Calculated properties

compound; system; method; remark; activation barrier from the separately adsorbed reactants [eV]
hydrogen-assisted abstraction Rh(CH2CHCH2)(CO)2* + H* → Rh(CO)2* + CH3CHCH2* on Rh(111) precovered with 9.9 H per nm²; in-plane cell area 1.01 nm²; rev-vdW-DF2; "this method missed its lab check on clean surfaces' barriers; the saddle has no imaginary mode on a rigid slab; the barrier may be too low, as DFT didn't follow the whole path; DFT didn't follow the whole path; the saddle is mainly another motion than the bond's breaking"; 1.53
reaction Ir(Cp)* + H* → Ir* + CpH* on Ir(100); -; r²SCAN+rVV10//rev-vdW-DF2; "the same calculation in rev-vdW-DF2 missed its lab check; only an estimate, as no saddle converged"; 2.44
TiI4 + Si → TiI3 + SiI (all species adsorbed on Si/Ti-terminated Ti5Si3(0001)); -; r²SCAN+rVV10//rev-vdW-DF2; "the same calculation in rev-vdW-DF2 missed its lab check; run without spin, with rev-vdW-DF2's change with spin added; the program warned about an electronic state; only an estimate, as no saddle converged"; 0.61
the reaction WF6* + Al* → WF5* + AlF* on W(110); -; optB88-vdW//rev-vdW-DF2; "the same calculation in rev-vdW-DF2 missed its lab check; an adsorbed state has a lower form, perhaps behind a barrier; the saddle is only one stage's, and another may be higher; DFT didn't follow the whole path"; 0.24
reaction Ni(EtCp)* + H* → Ni* + EtCpH* on Al-terminated NiAl(100); EtCpH: 1-ethylcyclopentadiene; r²SCAN+rVV10//rev-vdW-DF2; "the same calculation in rev-vdW-DF2 missed its lab check; the saddle is only one stage's, and another may be higher; DFT didn't follow the whole path; the saddle is mainly another motion than the bond's breaking"; 2.17
the reaction Hf(N(CH3)2)3(NH2)* + H* → Hf(N(CH3)2)2(NH2)* + HN(CH3)2* on Hf/N-terminated HfN(100); -; RPBE//rev-vdW-DF2; a much lower path may exist; 2.39
reaction Cu(acac)* + H* → Cu* + Hacac* on Al/Cu-terminated η2-CuAl(001) (axes b < c < a); Hacac: acetylacetone (enol), acac: acetylacetonate; optB88-vdW//rev-vdW-DF2; "the same calculation in rev-vdW-DF2 missed its lab check; the saddle is only one stage's, and another may be higher; DFT didn't follow the whole path"; 1.76
the reaction SiH4* + Cl* → SiH3* + HCl* on Ru/Si-terminated CsCl-type RuSi(110) precovered with 7.2 Cl per nm²; 0.97 nm² cell; rev-vdW-DF2; "this method missed its lab check on clean surfaces' barriers; the surface itself rearranges; the layer rearranges into a higher form than its reference, and a lower one may exist"; 0.77
reaction ZrCp2Cl2* + Al(CH3)2* → ZrCp2Cl* + Al(CH3)2Cl* on Al-terminated D023-ZrAl3(110); -; optB88-vdW//rev-vdW-DF2; "the same calculation in rev-vdW-DF2 missed its lab check; only an estimate, as no saddle converged"; 0.48
reaction Ni(dmap)* + H* → Ni* + Hdmap* on Ni/Si-terminated NiSi(010) (axes b < a < c); Hdmap: 1-dimethylamino-2-propanol, dmap: 1-dimethylamino-2-propoxide; RPBE//rev-vdW-DF2; only an estimate, as no saddle converged; 1.69
the reaction AlI3* + NiCl2* → AlClI3* + NiCl* on Al-terminated Ni2Al3(10-11); -; RPBE//rev-vdW-DF2; further bonds break past the saddle; 1.47
the reaction Si2H6* + Br* → SiH3SiH2* + HBr* on Si-terminated Mo3Si(110) precovered with 7.4 Br per nm²; 1.35 nm² cell; rev-vdW-DF2; "this method missed its lab check on clean surfaces' barriers; the layer rearranges into a higher form than its reference, and a lower one may exist; the barrier may be too low, as DFT didn't follow the whole path"; 1.35